Simulation summary

low-cristobalite SiO$_{2}$ (101) facet carrying trimethylsilyloxy groups at 2.4/nm² and OH at 2.4/nm², C atom (in a molecule with no bond to the surface; bonded to 2 H and 2 C; one of 2 alike) of intact adsorbed BuNH2, coverage 0.61 per nm² | r2SCAN ΔSCF on r2SCAN+rVV10 geometries (remark: its lab check passed, but had no case like this; one of several forms of this termination) | C 1s core-level binding energy (CLBE, from the surface's pre-adsorption vacuum level, aligned to one measured peak): 289.66 eV
O(2×2)/Ru(0001) surface with hcp-site O at 1/4 ML coverage, C atom (bonded to 3 H and N) of intact adsorbed HNEtMe, coverage 0.99 per nm² | PBEsol ΔSCF on r2SCAN+rVV10 geometries (remark: its lab check passed, but had no case like this) | C 1s core-level binding energy relative to E$_{F}$ (calibrated against one experimental peak): 285.34 eV
bare (10$\bar{1}$0) β-Si$_{3}$N$_{4}$, C atom (in CH3Ga; bonded to 3 H and Ga) of reacted GaMe3 (split into CH3Ga (on N) and 2 × CH3 (on Si)), coverage 0.76 per nm² | PBEsol ΔSCF on r2SCAN+rVV10 geometries (remark: its lab check passed, but had no case like this; other products may be lower) | C 1s core-level binding energy (CLBE, from the surface's pre-adsorption vacuum level, aligned to one measured peak): 290.64 eV
monoclinic HfO$_{2}$ with a fluorinated (001) face carrying bridging fluorine at an areal density of 7.6 nm⁻², C atom (bonded to 2 H, C and S) of intact adsorbed EtSH, coverage 0.95 per nm² | r2SCAN ΔSCF on r2SCAN+rVV10 geometries (remark: its lab check passed, but had no case like this; one of several forms of this termination; the surface is metastable, as it has a lower form) | C 1s core-level binding energy (CLBE, from the surface's pre-adsorption vacuum level, aligned to one measured peak): 291.21 eV